[r²SCAN+rVV10] short-circuited capacitor of tetragonal P4mm BaTiO3(001) with Rh-terminated RhAl(001) electrodes, 16 cation planes thick, ending in TiO2 below and BaO above, CsCl-type RhAl strained to fit the film, abrupt single-domain model, polarized toward the top interface, reached by spontaneous reversal from the opposite polarity, at the interface that the polarization points toward (remark: not checked against measurements; the electrode is strained by up to 5.7%): distance along the interface normal from the film's last cations to the 1st electrode layer = 3.02 Å, Δz_buckling (first electrode layer) = 0.05 Å, areal charge density σ of the nearer electrode half from Bader analysis = -1.95 e/nm², mean O Bader charge (outermost O sites of the film) = -1.23 e, height of the film's outermost O atom relative to its last cation plane = -0.14 Å
[PBEsol + Kubo-Greenwood] cubic Al2Lu (space group #227), randomly distributed Al_Lu substitutional defects, 18% of Lu sites, equivalent to 5.9 per 100 total lattice sites, no thermal vibrations, isotropic average (remark: not checked against measurements): residual electrical resistivity = 66.7 uOhm cm, ρ_res/c (c = defect concentration) = 11 μΩ cm per % of sites
[a collision-limit estimate on CCSD(T)//PBE0-D3(BJ)] gas-phase reaction [CaCl2]2 → 2 CaCl2 (remark: not checked against measurements): common logarithm of an upper bound on the high-pressure-limit rate constant in s⁻¹ at 200 °C = -6.7, common logarithm of an upper bound on the high-pressure-limit rate constant in s⁻¹ at 300 °C = -2.6, common logarithm of an upper bound on the high-pressure-limit rate constant in s⁻¹ at 400 °C = 0.3
[HSE06 on r²SCAN geometries] In-Ga-O in the amorphous phase (In:Ga at. ratio 2:1), In atom (neighbours O at 2.06, 2.12 and 2.12 Å; nearest metal In at 3.26 Å; 3.37 Å from the defect) with the most spin in its sphere at an O vacancy holding one H (charge 0; as H on metal; the missing O was bonded to 2 In and 1 Ga; nearest metals Ga at 1.9 Å, In at 2.2 Å, In at 2.3 Å, In at 3.4 Å and In at 3.5 Å) (remark: a learned potential made the glass; this form is never the stable one in HSE06): s-projected atomic spin population (PAW sphere) = 0.194 electrons, p component of the local spin magnetization in the PAW sphere = 0.090 electrons, l = 2 spin population in the atom's PAW augmentation sphere = 0.007 electrons
[HSE06 on r²SCAN geometries] amorphous multicomponent oxide with In, Ga and Zn cations in a mole ratio of 3:1:2, In atom (with a share of the trapped electrons; neighbours O at 2.15, 2.21, 2.21 and 2.25 Å; nearest metal In at 3.01 Å; 1.31 Å from the defect) at an O vacancy (charge 0; the missing O was bonded to 3 In; nearest metals In at 1.3 Å, In at 1.9 Å, In at 2.6 Å, In at 3.6 Å and Zn at 3.8 Å) (remark: such values missed their lab check, which had only other elements; a learned potential made the glass): ¹¹⁵In NQCC (C_Q) = 119 MHz, quadrupolar asymmetry parameter η_Q = 0.65
[DFT-HSE06] beta-silicon nitride, Mn_Si, charge 0, spin 3/2, about Cs symmetry, nucleus: N with 2 Si at 1.72 Å and 1 Mn at 1.83 Å, 1.83 Å from the atom with the most spin: integrated p spin density inside the atomic PAW sphere = -0.017 electrons
[PBE0-D3(BJ)//ωB97X-D3(BJ)] TiCl3 + I⁻ channel of DEA to gaseous TiCl3I (remark: not checked against measurements): thermodynamic threshold energy at 0 K = -0.59 eV
[rev-vdW-DF2] SiCl3 adsorbed on Co/Si-terminated CoSi(100) precovered with 7.7 O per nm², 1.17 nm² cell (remark: the surface itself rearranges; the layer rearranges into a lower form than its reference; the layer has a lower arrangement that the search missed): q_ads (Bader) = -0.07 e, change in work function due to adsorption = 0.31 eV, highest harmonic vibrational frequency of the adsorbate = 526 cm^-1
[r²SCAN on r²SCAN+rVV10 geometries] (101) surface of α-cristobalite SiO2 with a single-silanol density of 4.9 nm⁻², C atom (in a molecule with no bond to the surface; bonded to 3 H and C) of intact adsorbed BuNH2, surface coverage 0.61 nm⁻²: atoms-in-molecules (AIM) charge on C in the ground state = 0.00 e, atoms-in-molecules (AIM) charge on C with the core vacancy present and its charge counted = -1.11 e, number of electrons gained by the adsorbate on core-hole formation from Bader analysis, which overestimates the charge transfer = 0.04
[DFT-HSE06] S replacing one Pd atom in isolated 1L pentagonal PdS2 (remark: such sites, shapes and spins missed their lab check): total spin moment, charge state +1 = 1 μB, total spin moment, charge state 0 = 0.0 μB, total spin moment, charge state -1 = 1 μB
[HSE06 ΔSCF on r²SCAN geometries] amorphous multicomponent oxide with In, Ga and Zn cations in a mole ratio of 4:2:3, In atom (with a share of the trapped electrons; neighbours O at 2.11, 2.19, 2.21 and 2.26 Å; nearest metal In at 2.83 Å; 3.32 Å from the defect) at interstitial H (charge -1; as a hydroxyl; nearest metals Ga at 2.4 Å, Zn at 2.6 Å, Zn at 2.8 Å, In at 2.9 Å and Ga at 3.0 Å) (remark: not checked against measurements; a learned potential made the glass; metals trap two of the electrons, and in HSE06 such forms are almost never as stable as charge +1; without the cell's charged background, about 0.2 eV higher per unit of positive charge): In 3d core-level binding energy shift relative to the In average in the defect-free film = -0.38 eV
[PBEsol on r²SCAN+rVV10 geometries] free-standing (10-11) film of 8 cation layers cut from hexagonal (P-3m1) La2O3, indices based on a 3.9 × 3.9 × 6.1 Å unit cell, bare surfaces (remark: not checked against measurements): surface energy per unit area (mean of both faces) = 1.2 J/m^2, energy relative to the bulk hexagonal (P-3m1) phase = 255.3 meV per cation, abs(E_vac(top face) − E_vac(bottom face)) = 0.01 eV